Task: estimate the r2SCAN result for Ga4NiTb (Cmcm, no. 63).
Answer: elastic constant C11 176 GPa, elastic constant C12 51.8 GPa, elastic constant C13 80.8 GPa, elastic constant C22 181 GPa, elastic constant C23 57.5 GPa and elastic constant C33 153 GPa

Task: estimate the r2SCAN result for Ga5Pd4Y2 (Fmmm, no. 69).
Answer: unscreened Drude plasma energy 3.62 eV, lowest bare plasma energy over all polarisations 3.36 eV, lowest plasmon excitation energy 13.90 eV, plasmonic FOM (−Re ε/Im ε) at 633 nm 0.25, αs (opaque sample) 41 % and visible transmittance T_vis at a film thickness of 10 nm 28 %

Task: estimate the r2SCAN result for Cr3As (Pm-3n, no. 223) (remark: metallic, and in good metals electrons carry most of the heat).
Answer: B/G 0.60, longitudinal speed of sound 4.58 km s⁻¹, transverse sound velocity 3.29 km s⁻¹, average sound velocity 3.56 km s⁻¹, θ_Debye 449 K and minimum lattice contribution to the thermal conductivity 1.1 W m-1 K-1

Task: estimate the r2SCAN+rVV10 result for Cs6Br5 (C2/m).
Answer: number of interstitial electrons per formula unit 0.40